Computed values

gas-phase dissociation SnCl(OEt) → Sn(OEt) + Cl; CCSD(T)//ωB97X-D3(BJ) (remark: not checked against measurements); dissociation energy at 0 K 4.16 eV
an isolated pair of neutral O and Fe atoms, lowest electronic state found; scalar-relativistic r2SCAN; highest occupied one-electron energy level at an internuclear separation of 0.4 Å -5.79 eV; highest occupied one-electron energy level at an internuclear separation of 0.45 Å -4.29 eV; highest occupied one-electron energy level at an internuclear separation of 0.5 Å -3.78 eV; highest occupied one-electron energy level at an internuclear separation of 0.6 Å -3.65 eV; highest occupied one-electron energy level at an internuclear separation of 0.7 Å -3.53 eV; highest occupied one-electron energy level at an internuclear separation of 0.8 Å -3.43 eV
non-crystalline In–Ga–Zn oxide with [In]:[Ga]:[Zn] = 2:1:1, In atom (bonded to 5 O; 3.21 Å from the defect) at interstitial H (charge -1; as H on metal; nearest metals Zn at 1.5 Å, Ga at 2.1 Å, In at 2.6 Å, In at 3.2 Å and Ga at 3.5 Å); LAK on r2SCAN geometries (remark: such values missed their lab check, which had only other elements; a learned potential made the glass; usually not the lowest form at this charge); quadrupole coupling constant C_Q of ¹¹⁵In -248 MHz
non-crystalline In–Ga–Zn oxide with [In]:[Ga]:[Zn] = 10:1:1, O atom (bonded to 3 In; 3.06 Å from the defect) at interstitial H (charge +1; as a hydroxyl; nearest metals In at 2.5 Å, In at 2.7 Å, Zn at 2.7 Å, In at 2.9 Å and In at 3.1 Å); HSE06 on r2SCAN geometries (remark: such values missed their lab check; a learned potential made the glass); ¹⁷O C_Q 4.18 MHz
Zn at the coincidence interface of Rh(111) with Ti-terminated TiN(111), one solute atom per 1.00 nm², matched at 16:13 surface cells, rotated by 13.9°, TiN strained by -0.4% and -0.4%; GGA-PBEsol (remark: the same calculation in r2SCAN missed its lab check; an idealized interface, with no sites tried inside the TiN; the conductor would break within itself first); free-surface minus interface segregation energy per solute atom (Rice-Wang, negative = embrittling), with the solute on the Rh fracture surface -0.52 eV
splitting of surface-bound MoOBr3 into surface-bound MoBr3 and one oxygen adatom on the molybdenum/silicon-terminated (110) face of tetragonal MoSi2; optB88-vdW//rev-vdW-DF2 (remark: the same calculation in rev-vdW-DF2 missed its lab check; no saddle, as the path falls straight to the products); energy barrier of the proposed pathway from the adsorbed reactant 0.75 eV
the first transition state in the aqueous cleavage of the Si-O bond of Si(OH)-O at a bridgehead of the cage Si(OSiH2O)3SiH (a cluster model of SiO2) by HF with H3O⁺, 3 further explicit waters, etchant at 1 mol/L, its parts already together, associative path; at this point: Si-F forms and H transfer; B3LYP-D4/C-PCM; internuclear distance of the scissile Si–O bond to the leaving group 1.634 Å; abs(ν_imag) 219 cm-1; Si-F distance (forming bond) 2.123 Å; ∠(incoming group···central atom–leaving group) 84 degrees
lone Ge adatom on free-standing phosphorene-like (puckered) monolayer GeSe; dielectric-dependent range-separated hybrid r2SCAN (remark: the same atoms are lower as another defect; such values missed their lab check); charge-state transition level (+/0) referenced to the VBM 0.86 eV; charge-state transition level (+/0) under the CBM 1.79 eV; ε(+1/0) vs. vacuum -4.65 eV; charge-state transition level (0/−) referenced to the VBM 1.98 eV; charge-state transition level (0/−) under the CBM 0.68 eV; ε(0/-1) vs. vacuum -3.54 eV